formula	space group	system	theory	remark	result
baddeleyite (ZrO₂)	-	oxygen–zirconium divacancy, charge -2, on the O site with 3 Zr at 2.05 to 2.16 Å, atom: Zr with 6 O at 1.93 to 2.27 Å, 2.3 Å from the defect	PBEsol ΔSCF on r²SCAN geometries	such values missed their lab check, which had only other elements	core-level Zr 3d binding-energy shift (relative to the perfect crystal) -0.44 eV
Si(001)/SiO₂/ZrO₂ stack	-	Zr atom (bonded to 6 O at 1.98 to 2.38 Å; 3.7 Å into the amorphous ZrO2 from the SiO2/ZrO2 interface nearest the channel's lower face) in a stack	HSE06 ΔSCF	atoms' shifts narrowly missed their lab check; one small model of the interface; a final state kept from drawing electrons into an empty level	core-level Zr 3d binding-energy shift (relative to the mean line inside the amorphous ZrO2) -0.22 eV
m-phase ZrO₂(010) film between TiN(001) contacts with 5.5 added oxygen atoms per square nanometer	-	Zr atom (bonded to 8 O at 2.08 to 2.51 Å; 2.1 Å from the defect's centre; 3.1 Å into the monoclinic ZrO2(010) from the electrode's outer plane) at an O vacancy (2.0 Å into the monoclinic ZrO2(010) from the electrode's outer plane) in a stack	PBEsol ΔSCF on r²SCAN geometries	atoms' shifts narrowly missed their lab check; one small model of the interface; includes a wider rearrangement of the stack; atoms move off their sites; the defect has rebonded away from its first site; without the defect, a final state screened by an electron from the metal, up to 1 eV under the poorly screened one; a final state screened by an electron from the metal, up to 1 eV under the poorly screened one	core-level Zr 3d binding-energy shift (relative to the same atom without the defect) 0.11 eV; initial-state part of the Zr 3d shift (relative to the same atom without the defect) 0.17 eV; final-state (screening) part of the Zr 3d shift (relative to the same atom without the defect) -0.06 eV
ordered Hf₀.₅Zr₀.₅O₂	No. 7	O self-interstitial, polar orthorhombic phase, Hf and Zr in alternate (001) planes, charge -2, atom: Zr with 8 O at 2.04 to 2.62 Å, 2.1 Å from the defect	PBEsol ΔSCF on r²SCAN geometries	such values missed their lab check, which had only other elements	core-level Zr 3d binding-energy shift (relative to the perfect crystal) -0.32 eV